Calculated properties

With DFT-HSE06, we obtain for a neutral vacant Ni site (next to 1 Co, 7 Cu and 4 Ni) in CoNi2Cu5 intermetallic [Pm, monoclinic] (supercell size: 32 atoms) an electronic density of states near the Fermi level (within about 0.4 eV) of 0.252 states/eV per atom, a spin polarization near E_F of -15.26 %, a net spin magnetisation per cell of 13.87 μ_B and a largest atomic spin magnetic moment of 2.226 μ_B.
With DFT-PBEsol, we obtain for a neutral vacant F site in rubidium lithium palladium fluoride RbLiPdF6 [P312, trigonal] (27-atom supercell, referenced to the pure elements) a defect formation enthalpy ΔH_f of 2.74 eV.
Calculations on the (100) surface plane of Sc5SbSe5 [C2/m, monoclinic] (film thickness 11.5 Å) with DFT-PBEsol yield an electronic density of states near the Fermi level (within about 0.2 eV) of 0.503 states/eV per atom.
Calculations on the barium platinum arsenide BaPt3As [C2/c, monoclinic] with BEEF-vdW yield an electronic density of states near the Fermi level (within about 0.4 eV) of 0.470 states/eV per atom.
With N12, we obtain for the (010) surface plane of orthorhombic-I hafnium oxide [Pbca, orthorhombic] (film thickness 15.0 Å) (remark: doubtful: it includes the strain energy of another functional's geometry) a specific surface energy of 1.79 J/m2.
With r²SCAN+SOC, we obtain for the (001) surface of Ir2In5 [C2/c] (3.8 Å film) a computed E_g of 0.00 eV.
Calculations on the (100) surface plane of indium aluminum antimonide In3AlSb4 [C2/m, monoclinic] (film thickness 14.0 Å) with DFT-HSE06 (remark: doubtful) yield an electronic density of states near the Fermi level (within about 0.2 eV) of 0.324 states/eV per atom.
With DFT-PBEsol, we obtain for CdPb4Te3S2 [Imm2, orthorhombic] a mean atomic volume of 29.0 Å^3/atom.
With DFT-r2SCAN, we obtain for Ga replacing In in Sc3Ru2In3 intermetallic [P-62m, hexagonal] (substitution level 1/9) a lattice parameter a of 7.408 angstrom, a length of lattice vector c of 3.280 angstrom, an average distance from the dopant site to its 12 nearest neighbors of 3.049 angstrom and a lattice volume change on a per-atom basis of -1.066 %.
Calculations on the praseodymium silver oxide Pr2Ag2O5 [C2/m, monoclinic] with DFT-PBEsol yield an average distance from Pr to its 8 nearest neighbors of 2.481 angstrom.
Calculations on the (0001) surface plane of RhZn2Ga intermetallic [P6_3/mmc, hexagonal] (film thickness 15.8 Å) with HSE12s yield a computed E_g of 0.00 eV.
With DFT-HSE06, we obtain for a neutral vacant Au site (site 2 of 3) in Au8In intermetallic [C2/m, monoclinic] (27-atom cell, In-rich growth conditions) (remark: doubtful: it includes the strain energy of another functional's geometry) a defect formation enthalpy ΔH_f of 0.24 eV.
With PET-OMat-S (machine-learned potential), we obtain for a neutral vacant Ir site in Sr2IrAuIn4 intermetallic [Amm2, orthorhombic] (32-atom supercell, referenced to the pure elements) a defect formation enthalpy ΔH_f of 0.82 eV.
With DFT-PBEsol, we obtain for a neutral Ga antisite on the Ir site (8-fold site) in La3Ir3Ga2 intermetallic [P2_1/m, monoclinic] (32-atom supercell, referenced to the pure elements) a defect formation enthalpy ΔH_f of 0.40 eV.
Calculations on the (110) surface plane of TiPd intermetallic [P4/mmm, tetragonal] (film thickness 21.7 Å) with DFT-PBEsol yield a work function φ of 4.20 eV.
Calculations on a neutral vacant Te site (site 1 of 2) in Sb4Te2Se [C2/m, monoclinic] (42-atom supercell, referenced to the pure elements) with r²SCAN+D4 (remark: doubtful: it includes the strain energy of another functional's geometry) yield a defect formation enthalpy ΔH_f of 1.71 eV.
Calculations on C substituting for N in a sheet of HfNAt (1 in 8) with DFT (LDA) (remark: doubtful) yield a work function φ of 5.31 eV.
With HSEsol, we obtain for Pt replacing Pd (site 1 of 3) in Sr2Pd4CuSn3 intermetallic [P-4m2, tetragonal] (substitution level 1/16) an electronic density of states near the Fermi level (within about 0.4 eV) of 0.416 states/eV per atom.
Calculations on a neutral V vacancy (site 3 of 4) in ZrTa3V8 [P3m1] (36-atom cell) with r²SCAN+SOC yield an electronic density of states near the Fermi level (within about 0.4 eV) of 1.105 states/eV per atom.
Calculations on Mg replacing Cu in copper gallium aluminum oxide Cu2GaAlO4 [P-3m1, trigonal] (12.5% Mg doping) with DFT-r2SCAN yield a largest atomic spin magnetic moment of 0.078 μ_B.
With HSEsol, we obtain for the (100) surface plane of Ca2B2SiO7 [P-42_1m, tetragonal] (film thickness 3.5 Å) a computed E_g of 5.62 eV.
Calculations on La2AsTe [R3m, rhombohedral] with DFT-r2SCAN yield a lattice parameter a of 4.379 angstrom and a length of lattice vector c of 23.29 angstrom.
With DFT-HSE06, we obtain for a thin (10-10)-oriented layer of La3Pd6Zn2Al intermetallic (thickness ≈ 10 Å, indices referred to the ordered cell, Y substituted for the outermost La) (remark: doubtful: the cells may differ in a second way, such as a distortion that only some of them made, so their differences needn't come from the stated change) an electronic density of states near the Fermi level (within about 0.2 eV) of 0.352 states/eV per atom.
Calculations on CaPd4Sn2 intermetallic [I4/mcm, tetragonal] with DFT-HSE06 yield an electronic density of states near the Fermi level (within about 0.4 eV) of 0.307 states/eV per atom.